First-principles data

CsLiZnO$_{2}$ [I$\bar{4}$m2]
functional: r²SCAN
mean atomic volume: 15 Å3/atom

RbAlSi [P4/nmm]
functional: r2SCAN+rVV10
density ρ: 2.96 g/cm³
cohesive energy: 3.26 eV per atom
density of states at the Fermi energy: 0.155 per eV per atom

Ti$_{2}$Mn$_{3}$Si [P6$_{3}$/mmc]
functional: r²SCAN
compression modulus: 112 GPa

U2MoOsC4 [Pmn21]
functional: r²SCAN
net magnetization: 0.3 Bohr magnetons per atom

Mn$_{2}$O$_{3}$(OH) [Pmc2$_{1}$]
functional: r²SCAN
maximum local magnetic moment: 3.18 μ_B
volume magnetization μ$_{0M}$: 0.00 T
magnetic energy difference ΔE = E$_{other}$ − E$_{FM}$ (lowest-energy other order): -57 meV per magnetic atom

CrWCl6 [R3]
functional: r2SCAN+U+rVV10
maximum local magnetic moment: 2.81 μ_B
volume magnetization μ$_{0M}$: 0.37 T
magnetic energy difference ΔE = E$_{other}$ − E$_{FM}$ (lowest-energy other order): 1 meV per magnetic atom

Li2 Rb1 Sb2 Sc1 [P-3m1]
functional: r²SCAN
enthalpy of formation: -0.8 eV per atom

F8 Na3 U1 [I4/mmm]
functional: r²SCAN
remark: the magnetic order is undecided
net magnetization: 0.1 Bohr magnetons per atom